DFT results

Crystal; Symmetry; Case; Theory; Result
CoNi₄Cu₃(112̄0); P3m1, #156; 6.2 Å thick; SOGGA; "density of states N(E) averaged over approximately E_F ± 0.2 eV 1.252 states/eV per atom; spin polarization near E_F -70.79 %; maximum site-projected spin moment 1.861 Bohr magnetons"
Zr₂Ti₂BiSb(100); I4mm, #107; 7.9 Å thick; r²SCAN; calculated E_gap 0.0 eV